| crystal | symmetry | theory | elastic shear modulus [GPa] | Young's modulus [GPa] |
|---|---|---|---|---|
| Be8Si4Te3Ti9 | No. 189 | r2SCAN | 82 | 202 |
| HfRu11 | No. 189 | r2SCAN | 162 | 412 |
| As2CaCeRh | No. 186 | r2SCAN | 30 | 80 |
| KPtSb | No. 194 | r2SCAN | 10 | 27 |
| IrSnY | No. 189 | r2SCAN+rVV10 | 46 | 124 |
| CdHgN8P4 | No. 81 | r2SCAN | 88 | 225 |
| C5Mo5Re2 | No. 187 | r2SCAN | 193 | 491 |
| B2 BeRh | - | PBE | 105 | 270 |